Simulation summary

Compound & Symmetry & Theory & Energy of the first bright exciton relative to the lowest singlet exciton [meV] \\
\hline
Ge$_2$Se$_3$Cl$_2$ & Cm, no. 8 & the Bethe-Salpeter equation (on r2SCAN's bands) & 0.000 \\
Cd$_3$SCl$_4$ & R3m, no. 160 & the Bethe-Salpeter equation (on r2SCAN's bands) & 0.000 \\